Computed values

With HSE06, we obtain for hexagonal BaRhO$_{3}$ (space group P6$_{3}$/mmc, no. 194) a V/N of 14 Å³ per atom.

With PBEsol, we obtain for tetragonal CrFe$_{2}$Ru (space group I4/mmm, no. 139) (remark: doubtful) a V/N of 11 Å³ per atom.

With PBEsol, we obtain for LiScRhSb (space group F-43m) a V/N of 16 Å³ per atom.

With LDA, we obtain for tetragonal Mg$_{2}$Ge (space group P4/nmm, no. 129) a V/N of 20 Å³ per atom.

With MACE-MPA-0 (machine-learned potential), we obtain for InAl4As4Sb (space group R3m) (+0.5% biaxial strain in the (0001) plane) a V/N of 26 Å³ per atom.

With PBEsol, we obtain for monoclinic FeSe$_{4}$ (space group C2/m, no. 12) a V/N of 19 Å³ per atom.

Calculations on rhombohedral Mg$_{2}$LaAu$_{2}$Ga$_{2}$ (space group R$\bar{3}$m, no. 166) with PET-MAD-S 1.6 (machine-learned potential) yield a V/N of 21 Å³ per atom.

Calculations on monoclinic SrAg$_{2}$GeS$_{3}$Se (space group P2, no. 3) with HSE06 yield a V/N of 24 Å³ per atom.

Calculations on trigonal ScSiIO$_{6}$ (space group P312, no. 149) with MACE-MPA-0 (machine-learned potential) yield a V/N of 11 Å³ per atom.

Calculations on tetragonal La$_{2}$Pt$_{2}$CuAuZn$_{4}$ (space group P$\bar{4}$m2, no. 115) with r2SCAN yield a V/N of 19 Å³ per atom.

With PET-OMat-S (machine-learned potential), we obtain for LaCo2Ga2 (space group P4/nmm) a V/N of 17 Å³ per atom.

With BEEF-vdW, we obtain for orthorhombic NbSi$_{3}$C$_{4}$ (space group Amm2, no. 38) (at 6 GPa) a V/N of 11 Å³ per atom.

With MACE-MPA-0 (machine-learned potential), we obtain for Cu3AgO4 (space group P2) a V/N of 12 Å³ per atom.

With PET-OMat-S (machine-learned potential), we obtain for triclinic Fe$_{4}$Co$_{4}$SiGe$_{3}$ (space group P$\bar{1}$, no. 2) a V/N of 12 Å³ per atom.

With PBEsol, we obtain for rhombohedral InB$_{6}$As$_{7}$ (space group R3, no. 146) a V/N of 15 Å³ per atom.

With r2SCAN, we obtain for hexagonal Mo$_{2}$In$_{2}$C (space group P6$_{3}$/mmc, no. 194) (+1% biaxial strain parallel to (0001)) a V/N of 17 Å³ per atom.